Relaxed structures from a DFT study of interstitial F at the Sb core of the 30° Shockley partial in GaSb (F-43m)

They can include metastable forms and reference structures, such as a clean host or a free molecule. Learned potentials proposed many of the starting structures, and made any amorphous part.

The defect in the dipole's cell (FGa288Sb288), relaxed in r2SCAN:
577
Lattice="23.1983 -21.2788 1.0439 21.9976 21.2788 -0.9209 0 0 17.3492" pbc="T T T"
Sb 13.514 10.175 -0.394
Ga 16.039 11.049 -0.253
Ga 31.076 11.071 -0.308
Sb 18.595 6.623 -0.204
Sb 26.128 6.624 -0.165
Ga 21.105 7.503 -0.167
Ga 28.624 7.505 -0.22
Sb 21.082 10.161 -0.18
Sb 28.593 10.157 -0.225
Ga 23.588 11.043 -0.173
Sb 16.069 13.715 -0.221
Ga 26.092 14.587 -0.162
Ga 18.647 3.963 -0.133
Ga 26.199 3.971 -0.106
Sb 23.591 13.701 -0.133
Ga 18.592 14.593 -0.147
Sb 26.12 17.243 -0.079
Sb 18.659 17.253 -0.054
Ga 21.181 18.152 -0.027
Ga 16.352 0.378 0.07
Ga 23.83 0.43 0.052
Ga 14.055 -3.072 0.331
Ga 29.067 -3.096 0.264
Sb 31.693 -7.502 0.431
Sb 34.228 -3.878 0.433
Ga 11.613 -6.814 0.512
Ga 34.212 -6.565 0.533
Sb 11.656 -4.207 0.527
Sb 9.082 -7.578 0.646
Ga 6.609 -3.13 0.781
Ga 36.774 -3.039 0.93
Sb 6.628 -0.455 0.968
Ga 4.199 0.48 1.066
Sb 44.596 -0.459 1.187
Ga 42.12 0.445 1.252
Sb 4.565 3.121 1.308
Sb 36.936 -0.394 1.413
Ga 7.125 3.983 1.372
Sb 7.18 6.646 1.478
Ga 37.318 4.056 1.626
Sb 37.357 6.694 1.664
Ga 9.717 7.5 1.682
Ga 12.256 11.093 1.748
Sb 12.357 3.009 1.806
Sb 34.833 3.219 1.829
Ga 32.362 7.566 1.803
Sb 32.343 10.204 1.831
Ga 14.853 3.963 1.927
Sb 14.807 6.626 1.853
Sb 29.888 6.636 1.938
Ga 17.323 7.509 1.948
Sb 17.308 10.17 1.929
Ga 29.948 3.98 2.006
Sb 22.369 6.621 2.011
Ga 24.87 7.502 2.004
Sb 24.84 10.156 1.993
Ga 19.823 11.049 1.986
Ga 27.34 11.037 1.952
Sb 19.839 13.709 2.027
Sb 27.333 13.688 1.987
Ga 22.349 14.594 2.046
Sb 10.38 -0.669 2.064
Sb 32.522 -0.436 2.131
Sb 19.934 3.084 2.058
Sb 27.463 3.088 2.065
Ga 22.435 3.965 2.073
Sb 22.401 17.252 2.138
Ga 24.908 18.151 2.116
Sb 25.135 -0.454 2.21
Ga 12.805 0.381 2.157
Ga 20.08 0.432 2.236
Ga 27.625 0.435 2.167
Ga 22.768 -17.267 2.349
Sb 17.595 -0.458 2.277
Sb 20.264 -18.168 2.386
Sb 22.837 -14.611 2.433
Ga 25.349 -13.726 2.442
Ga 22.833 -6.642 2.441
Sb 22.772 -3.988 2.37
Ga 17.752 -3.107 2.402
Ga 25.274 -3.107 2.374
Ga 17.852 -13.709 2.499
Sb 17.857 -11.06 2.525
Sb 25.373 -11.067 2.474
Ga 20.355 -10.177 2.476
Ga 27.888 -10.188 2.519
Sb 20.332 -7.524 2.458
Sb 27.88 -7.528 2.492
Ga 15.319 -6.662 2.542
Sb 15.275 -4.016 2.484
Sb 30.354 -3.979 2.476
Ga 32.864 -3.054 2.53
Ga 30.395 -6.639 2.573
Ga 10.346 -3.266 2.624
Sb 32.941 -11.098 2.68
Ga 12.852 -10.22 2.667
Sb 12.839 -7.581 2.7
Sb 35.477 -7.504 2.737
Ga 34.811 0.706 2.665
Ga 7.828 -6.711 2.832
Sb 7.846 -4.071 2.894
Ga 38.009 -6.657 2.98
Ga 8.11 0.443 3.017
Sb 38.066 -3.994 3.072
Ga 40.613 -3.129 3.167
Sb 3.036 -0.459 3.235
Ga 0.568 0.455 3.297
Sb 40.889 -0.473 3.406
Ga 38.422 0.393 3.512
Sb 8.43 3.064 3.53
Sb 38.539 3.085 3.739
Ga 11.006 3.868 3.897
Sb 10.995 6.564 3.878
Ga 36.114 7.56 3.853
Sb 13.516 10.175 3.945
Ga 33.628 4.172 3.99
Sb 33.591 6.779 3.984
Ga 13.513 7.493 3.995
Ga 31.095 11.058 4.025
Sb 16.144 3.08 4.145
Sb 18.594 6.624 4.135
Ga 28.634 7.518 4.112
Sb 28.599 10.169 4.11
Ga 16.037 11.056 4.085
Sb 16.059 13.724 4.121
Sb 31.21 3.092 4.159
Ga 18.656 3.965 4.207
Ga 26.202 3.969 4.228
Sb 26.139 6.625 4.169
Ga 21.104 7.504 4.171
Sb 21.084 10.163 4.156
Ga 23.591 11.047 4.164
Sb 23.604 13.707 4.202
Ga 18.582 14.594 4.198
Ga 26.109 14.595 4.173
Ga 31.28 0.41 4.311
Sb 23.71 3.085 4.252
Sb 18.639 17.253 4.298
Sb 26.16 17.255 4.253
Ga 21.158 18.15 4.32
Sb 21.394 -0.453 4.388
Sb 28.809 -0.454 4.391
Ga 16.292 0.431 4.422
Ga 23.878 0.433 4.369
Sb 23.998 -18.161 4.515
Ga 26.522 -17.262 4.528
Ga 21.512 -3.105 4.53
Sb 13.792 -0.481 4.498
Ga 19.022 -17.273 4.572
Sb 19.087 -14.615 4.649
Sb 26.597 -14.605 4.616
Ga 21.586 -13.725 4.61
Sb 21.603 -11.067 4.642
Ga 24.109 -10.184 4.639
Sb 24.092 -7.528 4.619
Ga 26.602 -6.65 4.646
Ga 19.08 -6.647 4.63
Sb 19.023 -3.995 4.563
Sb 26.546 -3.995 4.566
Ga 14.018 -3.126 4.644
Ga 29.052 -3.099 4.607
Ga 29.124 -13.727 4.679
Sb 29.159 -11.062 4.702
Ga 16.61 -10.184 4.706
Sb 16.588 -7.538 4.694
Sb 14.122 -11.086 4.803
Ga 31.685 -10.179 4.822
Sb 31.699 -7.501 4.767
Sb 34.248 -3.881 4.767
Ga 11.555 -6.651 4.855
Ga 34.22 -6.567 4.866
Sb 11.529 -3.985 4.871
Sb 9.076 -7.574 4.983
Ga 6.673 -3.142 5.109
Ga 36.816 -3.082 5.246
Sb 6.91 -0.476 5.23
Ga 34.898 0.701 5.179
Ga 4.414 0.452 5.347
Sb 44.505 -0.46 5.564
Ga 42.028 0.448 5.643
Sb 4.597 3.111 5.634
Sb 37.182 -0.464 5.697
Ga 7.144 3.977 5.696
Sb 7.193 6.643 5.803
Ga 37.345 4.061 5.922
Sb 37.366 6.698 6
Ga 9.728 7.493 6.01
Sb 34.875 3.198 6.08
Ga 12.256 11.096 6.085
Sb 12.318 3.019 6.169
Sb 14.796 6.612 6.197
Ga 32.355 7.577 6.187
Sb 32.342 10.213 6.19
Ga 14.844 3.942 6.28
Ga 29.939 3.986 6.306
Sb 22.375 6.624 6.345
Sb 29.881 6.641 6.277
Ga 17.316 7.501 6.287
Ga 24.876 7.503 6.336
Sb 17.307 10.165 6.263
Sb 24.842 10.157 6.329
Ga 19.823 11.043 6.322
Ga 27.34 11.035 6.291
Sb 27.329 13.685 6.331
Sb 32.747 -0.379 6.413
Sb 19.946 3.089 6.395
Sb 27.456 3.089 6.405
Ga 22.445 3.969 6.41
Sb 19.845 13.704 6.359
Ga 22.355 14.594 6.378
Ga 24.922 18.157 6.439
Ga 20.129 0.438 6.532
Ga 27.576 0.434 6.549
Sb 22.415 17.252 6.463
Sb 17.653 -0.456 6.553
Sb 25.098 -0.457 6.574
Sb 20.247 -18.166 6.73
Ga 22.755 -17.265 6.693
Sb 22.771 -3.99 6.714
Ga 17.759 -3.109 6.72
Ga 25.271 -3.109 6.715
Ga 12.562 0.405 6.714
Sb 22.83 -14.609 6.774
Ga 17.859 -13.706 6.832
Ga 25.341 -13.717 6.782
Sb 25.373 -11.059 6.811
Ga 20.357 -10.177 6.818
Sb 20.331 -7.525 6.804
Sb 27.89 -7.516 6.828
Ga 22.832 -6.644 6.783
Sb 15.28 -4.015 6.803
Sb 30.377 -3.954 6.806
Sb 17.859 -11.059 6.867
Ga 27.89 -10.178 6.858
Ga 15.326 -6.666 6.863
Ga 30.407 -6.619 6.904
Ga 32.893 -3.015 6.851
Sb 32.944 -11.103 7.014
Ga 12.853 -10.22 6.97
Sb 12.842 -7.582 6.968
Sb 35.472 -7.502 7.078
Ga 10.315 -3.252 7.145
Ga 7.824 -6.718 7.176
Ga 38.001 -6.653 7.331
Sb 7.823 -4.08 7.268
Sb 38.045 -3.988 7.44
Ga 40.587 -3.117 7.519
Sb 3.109 -0.451 7.492
Ga 7.949 0.468 7.514
Ga 0.634 0.455 7.572
Sb 10.303 -0.668 7.769
Sb 40.763 -0.453 7.804
Sb 8.396 3.086 7.889
Ga 38.277 0.483 7.951
Sb 38.51 3.141 8.091
Sb 10.985 6.578 8.223
Ga 36.111 7.568 8.188
Ga 10.985 3.887 8.264
Ga 33.643 4.01 8.302
Sb 33.627 6.667 8.31
Ga 13.508 7.499 8.335
Sb 13.516 10.178 8.28
Sb 28.594 10.159 8.45
Ga 16.042 11.051 8.421
Ga 31.078 11.072 8.366
Sb 16.169 3.084 8.487
Sb 31.176 3.121 8.485
Ga 18.67 3.979 8.542
Sb 18.604 6.635 8.471
Sb 26.129 6.625 8.509
Ga 21.113 7.51 8.508
Ga 28.625 7.507 8.454
Sb 21.086 10.167 8.495
Ga 23.593 11.047 8.502
Sb 16.07 13.716 8.453
Sb 23.596 13.705 8.542
Ga 18.593 14.594 8.528
Ga 26.097 14.592 8.513
Ga 31.406 0.478 8.556
Sb 23.708 3.084 8.593
Ga 26.201 3.972 8.568
Sb 26.128 17.248 8.594
Sb 18.66 17.253 8.62
Ga 21.182 18.153 8.648
Sb 21.346 -0.451 8.742
Sb 28.913 -0.445 8.689
Ga 16.468 0.445 8.725
Ga 23.833 0.43 8.724
Sb 24.012 -18.161 8.841
Sb 14.025 -0.483 8.768
Ga 19.018 -17.269 8.919
Ga 26.534 -17.265 8.852
Sb 26.603 -14.607 8.942
Sb 19.006 -3.988 8.903
Sb 26.558 -3.985 8.902
Ga 21.5 -3.104 8.868
Ga 29.068 -3.095 8.938
Sb 19.082 -14.611 8.991
Ga 21.584 -13.724 8.952
Ga 29.129 -13.734 9.008
Sb 21.607 -11.067 8.981
Sb 29.16 -11.066 9.035
Ga 16.597 -10.185 9.044
Ga 24.114 -10.181 8.979
Sb 16.571 -7.535 9.035
Sb 24.101 -7.524 8.957
Ga 19.065 -6.643 8.969
Ga 26.611 -6.643 8.982
Ga 14.042 -3.142 8.979
Sb 14.098 -11.062 9.141
Ga 31.681 -10.173 9.149
Sb 31.692 -7.497 9.101
Sb 34.228 -3.877 9.107
Ga 11.616 -6.816 9.186
Ga 34.212 -6.563 9.206
Sb 11.628 -4.204 9.196
Sb 9.083 -7.576 9.321
Ga 6.617 -3.117 9.455
Ga 36.774 -3.038 9.604
Sb 6.672 -0.444 9.639
Ga 4.231 0.477 9.729
Sb 44.595 -0.458 9.862
Ga 42.12 0.445 9.927
Sb 4.571 3.122 9.98
Sb 36.935 -0.393 10.089
Ga 7.129 3.988 10.055
Sb 7.181 6.652 10.147
Ga 37.318 4.056 10.301
Sb 37.357 6.695 10.34
Ga 9.712 7.523 10.34
Ga 12.258 11.098 10.421
Sb 12.361 3.039 10.496
Sb 34.833 3.219 10.505
Sb 14.812 6.636 10.529
Ga 32.363 7.569 10.478
Sb 32.344 10.208 10.506
Ga 14.861 3.974 10.612
Sb 29.888 6.637 10.613
Ga 17.328 7.515 10.625
Sb 17.311 10.176 10.604
Ga 27.343 11.043 10.627
Sb 10.404 -0.644 10.702
Sb 19.941 3.09 10.737
Sb 27.463 3.089 10.74
Ga 22.441 3.97 10.749
Ga 29.948 3.981 10.681
Sb 22.373 6.626 10.686
Ga 24.874 7.506 10.679
Sb 24.844 10.161 10.668
Ga 19.826 11.052 10.66
Sb 19.842 13.712 10.701
Sb 27.338 13.695 10.662
Ga 22.352 14.597 10.72
Sb 32.521 -0.436 10.806
Ga 27.624 0.435 10.842
Sb 22.406 17.255 10.812
Ga 24.914 18.154 10.79
Sb 25.133 -0.454 10.885
Ga 12.791 0.426 10.901
Ga 20.102 0.439 10.91
Ga 22.768 -17.267 11.025
Sb 22.773 -3.987 11.045
Ga 25.275 -3.107 11.049
Sb 17.618 -0.449 10.958
Sb 20.264 -18.168 11.061
Sb 22.837 -14.611 11.109
Ga 25.349 -13.726 11.117
Sb 25.373 -11.067 11.149
Sb 20.333 -7.524 11.134
Ga 22.834 -6.642 11.116
Ga 17.756 -3.104 11.072
Ga 17.852 -13.708 11.174
Sb 17.857 -11.059 11.201
Ga 20.355 -10.177 11.151
Ga 27.889 -10.187 11.194
Sb 27.88 -7.527 11.167
Ga 15.318 -6.658 11.213
Ga 30.395 -6.639 11.247
Sb 15.274 -4.006 11.162
Sb 30.354 -3.979 11.151
Ga 32.864 -3.054 11.204
Sb 32.939 -11.082 11.345
Ga 12.852 -10.211 11.344
Ga 10.349 -3.232 11.306
Ga 34.81 0.706 11.341
Sb 12.836 -7.569 11.381
Sb 35.478 -7.5 11.411
Ga 7.834 -6.702 11.508
Sb 7.854 -4.059 11.567
Ga 38.011 -6.655 11.654
Sb 38.067 -3.993 11.747
Ga 8.162 0.46 11.705
Ga 40.614 -3.128 11.841
Sb 3.053 -0.456 11.899
Ga 0.58 0.454 11.965
Sb 40.889 -0.473 12.081
Ga 38.421 0.393 12.187
Sb 8.441 3.081 12.203
Sb 38.54 3.085 12.413
Sb 10.987 6.613 12.531
Ga 36.113 7.563 12.527
Ga 10.993 3.938 12.566
Sb 13.519 10.183 12.619
Ga 33.628 4.173 12.664
Sb 33.591 6.78 12.659
Ga 13.515 7.504 12.67
Ga 31.097 11.065 12.7
Sb 16.152 3.09 12.825
Sb 31.21 3.092 12.834
Sb 18.597 6.631 12.811
Sb 26.141 6.627 12.844
Ga 21.107 7.509 12.847
Ga 28.635 7.521 12.787
Sb 21.087 10.167 12.831
Sb 28.601 10.173 12.785
Ga 16.04 11.061 12.761
Ga 23.593 11.05 12.839
Sb 16.061 13.728 12.796
Ga 26.111 14.599 12.848
Sb 23.712 3.087 12.929
Ga 18.663 3.973 12.886
Ga 26.203 3.971 12.904
Sb 23.606 13.709 12.876
Ga 18.584 14.596 12.873
Sb 26.165 17.258 12.927
Ga 23.878 0.434 13.046
Ga 31.279 0.41 12.986
Sb 18.642 17.255 12.972
Ga 21.161 18.151 12.993
Sb 21.392 -0.45 13.071
Sb 28.808 -0.455 13.066
Ga 16.333 0.449 13.113
Sb 24.002 -18.161 13.188
Ga 19.022 -17.273 13.247
Ga 26.526 -17.263 13.201
Sb 19.02 -3.992 13.239
Sb 26.546 -3.995 13.241
Ga 21.51 -3.103 13.204
Sb 13.854 -0.473 13.168
Sb 19.087 -14.615 13.324
Sb 26.6 -14.606 13.29
Ga 21.587 -13.725 13.285
Sb 21.603 -11.067 13.317
Ga 24.11 -10.184 13.314
Sb 24.092 -7.527 13.295
Ga 26.603 -6.65 13.321
Ga 19.078 -6.644 13.303
Ga 14.023 -3.119 13.332
Ga 29.052 -3.1 13.282
Ga 29.126 -13.727 13.353
Sb 29.16 -11.061 13.376
Ga 16.608 -10.179 13.379
Sb 16.585 -7.531 13.369
Sb 31.699 -7.5 13.441
Sb 34.248 -3.88 13.442
Sb 14.122 -11.083 13.477
Ga 31.685 -10.177 13.495
Ga 11.554 -6.623 13.536
Ga 34.22 -6.566 13.541
Sb 11.525 -3.951 13.557
F 10.62 0.235 13.599
Sb 9.08 -7.565 13.659
Ga 6.679 -3.134 13.784
Ga 36.817 -3.082 13.92
Sb 6.923 -0.47 13.897
Ga 34.898 0.701 13.854
Ga 4.428 0.447 14.017
Sb 44.512 -0.459 14.233
Ga 42.033 0.448 14.315
Sb 4.599 3.108 14.307
Sb 37.182 -0.464 14.371
Ga 7.144 3.976 14.368
Sb 7.195 6.643 14.477
Ga 37.345 4.061 14.596
Sb 37.367 6.698 14.673
Ga 9.727 7.5 14.685
Ga 12.012 0.482 14.85
Sb 12.281 3.112 14.803
Sb 34.875 3.199 14.754
Ga 12.256 11.098 14.76
Sb 14.791 6.605 14.871
Ga 32.355 7.579 14.861
Sb 17.305 10.164 14.938
Sb 32.342 10.215 14.865
Ga 14.842 3.93 14.965
Ga 29.939 3.986 14.98
Sb 22.374 6.624 15.021
Sb 29.881 6.641 14.952
Ga 17.31 7.499 14.963
Ga 24.875 7.502 15.011
Sb 24.84 10.156 15.003
Ga 19.822 11.042 14.997
Ga 27.339 11.034 14.966
Sb 19.844 13.703 15.034
Sb 27.326 13.683 15.006
Sb 32.747 -0.379 15.088
Sb 19.944 3.088 15.074
Sb 27.456 3.089 15.08
Ga 22.442 3.969 15.086
Ga 22.355 14.593 15.052
Sb 22.415 17.252 15.138
Ga 24.922 18.158 15.113
Ga 20.121 0.436 15.217
Ga 27.575 0.434 15.225
Sb 17.645 -0.451 15.261
Sb 25.097 -0.457 15.251
Sb 20.249 -18.166 15.404
Ga 22.758 -17.266 15.367
Sb 22.832 -14.609 15.448
Sb 22.768 -3.989 15.389
Ga 17.75 -3.105 15.391
Ga 25.269 -3.109 15.39
Ga 17.859 -13.705 15.506
Ga 25.343 -13.718 15.456
Sb 17.858 -11.056 15.54
Sb 25.374 -11.06 15.486
Ga 20.356 -10.175 15.492
Ga 27.892 -10.179 15.533
Sb 20.329 -7.522 15.478
Sb 27.89 -7.517 15.504
Ga 15.325 -6.656 15.54
Ga 22.83 -6.643 15.458
Sb 15.272 -4.008 15.499
Sb 30.378 -3.957 15.482
Ga 32.893 -3.016 15.526
Ga 12.851 -10.214 15.643
Sb 12.842 -7.575 15.642
Ga 30.409 -6.622 15.581
Sb 32.943 -11.098 15.691
Sb 35.473 -7.501 15.753
Ga 7.82 -6.721 15.852
Sb 7.821 -4.084 15.944
Ga 10.31 -3.248 15.851
Ga 38.002 -6.652 16.006
Sb 38.046 -3.987 16.115
Ga 40.588 -3.116 16.193
Sb 3.11 -0.45 16.162
Ga 0.634 0.455 16.244
Ga 7.909 0.453 16.204
Sb 10.239 -0.676 16.521
Sb 40.766 -0.453 16.477
Ga 38.279 0.483 16.624
Sb 8.384 3.071 16.562
Sb 38.511 3.142 16.765
Ga 10.967 3.887 16.941
Sb 10.979 6.577 16.901
Ga 36.111 7.568 16.861
Ga 33.643 4.01 16.976
Sb 33.627 6.667 16.983
Ga 13.504 7.494 17.009
Ga 31.406 0.478 17.23
Sb 16.154 3.042 17.164
Sb 31.176 3.121 17.16
Sb 13.892 -0.473 17.273
Sb 23.706 3.083 17.268
Sb 21.343 -0.452 17.423
Sb 28.914 -0.446 17.363
Sb 24.013 -18.161 17.516
Ga 26.535 -17.266 17.524
Ga 21.495 -3.105 17.543
Ga 19.018 -17.268 17.592
Sb 26.605 -14.608 17.617
Ga 21.584 -13.724 17.625
Sb 24.1 -7.524 17.631
Ga 19.063 -6.64 17.644
Sb 19.001 -3.986 17.576
Sb 26.557 -3.986 17.576
Sb 19.082 -14.611 17.664
Ga 29.133 -13.737 17.683
Sb 21.607 -11.066 17.655
Sb 29.161 -11.069 17.711
Ga 16.597 -10.184 17.718
Ga 24.113 -10.181 17.652
Sb 16.569 -7.534 17.709
Ga 26.611 -6.644 17.656
Sb 14.098 -11.063 17.812
Ga 31.684 -10.18 17.832
